Simulation summary

SrY2S3 in P-3m1, P3m1 order with 17% unlike pairs by WC (remark: doubtful: it includes the strain energy of another functional's geometry) => energy difference ΔE with respect to the P-3m1 arrangement having 33% dissimilar-atom pairs 7.623 meV/atom
Ba3OS2 in P-3m1, no. 164, ordered P-3m1 structure with 17% unlike-atom pairs by DFT (PBEsol) => energy difference ΔE with respect to the P-3m1 arrangement having 33% dissimilar-atom pairs -0.754 meV/atom
Y3As2Bi in P-3m1, no. 164, ordered P3m1 structure with 17% unlike-atom pairs by MACE-MPA-0 (machine-learned potential) (remark: doubtful: a label or description may not fit the structure that was computed) => energy difference ΔE with respect to the P-3m1 arrangement having 33% dissimilar-atom pairs -0.484 meV/atom
In3AsSb2 in P-3m1, no. 164, ordered P3m1 structure with 17% unlike-atom pairs by HSE06 hybrid DFT (remark: doubtful: it includes the strain energy of another functional's geometry) => energy difference ΔE with respect to the P-3m1 arrangement having 33% dissimilar-atom pairs -1.098 meV/atom
Pb3S2Te in P-3m1, P-3m1 order with 17% unlike pairs by DFT (PBEsol) => energy difference ΔE with respect to the P-3m1 arrangement having 33% dissimilar-atom pairs 0.940 meV/atom
Sr2MgTe3 in P-3m1, no. 164, ordered P-3m1 structure with 17% unlike-atom pairs by HSE06 hybrid DFT => energy difference ΔE with respect to the P-3m1 arrangement having 33% dissimilar-atom pairs 5.294 meV/atom
Sn3S2Se4 in P-3m1, P-3m1 order with 17% unlike pairs by PBEsol+D3(BJ) (remark: doubtful: it includes the strain energy of another functional's geometry) => energy difference ΔE with respect to the P-3m1 arrangement having 33% dissimilar-atom pairs -0.259 meV/atom
Ba2PbS3 in P-3m1, no. 164, ordered P3m1 structure with 33% unlike-atom pairs by r2SCAN meta-GGA => energy difference ΔE with respect to the P-3m1 arrangement having 33% dissimilar-atom pairs 0.003 meV/atom
Ti2CN in P3m1 by WC (remark: doubtful: it includes the strain energy of another functional's geometry) => energy difference ΔE with respect to the P-3m1 arrangement having 33% dissimilar-atom pairs 7.038 meV/atom
Al3SbAs2 in P-3m1, no. 164, ordered P-3m1 structure with 17% unlike-atom pairs by SevenNet-0 (machine-learned potential) => energy difference ΔE with respect to the P-3m1 arrangement having 33% dissimilar-atom pairs 3.236 meV/atom
Sr2YO3 in P-3m1, P3m1 order with 33% unlike pairs by SevenNet-l3i5 (machine-learned potential) => energy difference ΔE with respect to the P-3m1 arrangement having 33% dissimilar-atom pairs 0.000 meV/atom